DFT results

| Formula | Space group | Case | Theory | Remark | Result |
|---|---|---|---|---|---|
| Co2La2Si | R-3m | neutral La self-interstitial (La_i), 35-atom cell | DFT (PBEsol) | - | D(E) averaged from about 0.4 eV below to about 0.4 eV above E_F 1.028 states/eV per atom |
| RhNiF6 | R-3 | neutral Rh vacancy (V_Rh), 32-atom cell | r²SCAN+rVV10 | - | total magnetization of the cell 9 μ_B; largest on-site spin moment 1.818 μ_B |
| Zn3MgSSe3 | Cm | - | r²SCAN+D4 | - | V/N 22.5 Å³/atom |
| YAP (yttrium orthoaluminate) | - | (001) facet, 7.7 Å film | HSE06 hybrid DFT | - | calculated E_g 4.97 eV |
| YFBr2 | - | neutral Y vacancy (V_Y) in a sheet, 36-atom cell | r2SCAN meta-GGA | - | ionization potential (IP) 7.04 eV |
| PbS | P21/m | (010) surface, 8.0 Å film | DFT-LDA | doubtful: it includes the strain energy of another functional's geometry | surface energy σ 0.28 J m⁻² |
| Ca4PBr5 | C2/m | (010) surface, 6.2 Å film | r2SCAN meta-GGA | - | surface energy σ 0.62 J m⁻² |
| PtRh2 | Pnma | neutral Pt vacancy (V_Pt), 24-atom cell | r²SCAN+SOC | - | D(E) averaged from about 0.4 eV below to about 0.4 eV above E_F 1.459 states/eV per atom |